formula & symmetry & method & lowest optical phonon at the zone centre (negative if imaginary) [cm⁻¹] \\
\hline
MgAg$_2$GeO$_4$ & I$\bar{4}$ & PBEsol & 27.41 \\